{"formula": "RuO2", "sg": "P42/mnm", "case": "-1.2% biaxial strain in the (001) plane", "xc": "GGA-PBEsol", "mean density of states in a window of roughly ±0.2 eV centred on E_F [states/eV per atom]": 0.535, "E_strain [meV per atom]": 4.166, "⟨σ_∥⟩ (tension positive) [GPa]": -5.295}